Computed values

At the r2SCAN level, a missing O atom neighboring H at an interstitial site in anatase O2Ti (defect charge +1, point group C2v) (remark: the H fills the vacancy) shows a mean distance from H to 3 Ti neighbours (for the defect's H, 72-site cell, one k-point) of 2.045 Å and a net spin moment of 0 μB.